Calculated properties

## gamma-Li3PS4, (010) surface
r2SCAN results
surface energy: 0.27 J/m²

## orthorhombic MoGe2, (001) surface
RPBE results
work function: 4.47 eV

## CdNi2La2 [P4/mbm]
r2SCAN+rVV10 results
formation energy: -0.32 eV per atom

## scheelite HfGeO4
r2SCAN+rVV10 results
elongation of the equilibrium shape: 1
flatness of the equilibrium shape: 1.25
share of the equilibrium shape on its main form of face: 21 %
mean surface energy of the equilibrium shape: 1.79 J/m²
formation energy of a 5 nm particle: -2.759 eV per atom
sphericity of the equilibrium shape: 0.947

## Sc4TaN5 [C2/m]
r2SCAN results
formation energy: -2.04 eV per atom

## CsLaMgTe3 [Cmcm], (041) surface
r2SCAN+rVV10 results
surface energy: 0.37 J/m²

## MnB2O4 [P21/c], gap: HSE06, wavelength: 589, thickness: 500
r2SCAN+U with independent particles and HSE06's gap, at long wavelengths results
long-wave refractive index by independent particles: 1.76
long-wave birefringence by independent particles: 0.021

## InLaO [P4/nmm], (001) surface
r2SCAN results
surface energy: 0.91 J/m²